DFT results

| crystal | case | functional | remark | log10 of the fractional coverage of physisorbed or chemisorbed intact molecules in equilibrium with the gas at 250 °C, not counting reactions |
|---|---|---|---|---|
| non-crystalline SiO2 with 4.1 surface OH groups per square nanometer | tricarbonyl(trimethylenemethane)ruthenium adsorbed on a full inhibitor layer of butanoic acid (bound by nPrCOOH + OH* → C4H7O2* + H2O; 3.4 per nm²), surface cell area 1.45 nm², p = 10 Pa | transition-state theory on HSE06-D3(BJ)//r2SCAN+rVV10 | not checked against measurements; one patch of a glass that a learned potential made; the slab has a lower form; with estimated vibrations | -7.9 |